Ca₂Sn₂Zn in C2/m by r²SCAN → reflectance at 450 nm 57 %, reflectance at 550 nm 53 %, reflectance at 633 nm 53 %, reflectance at 650 nm 53 %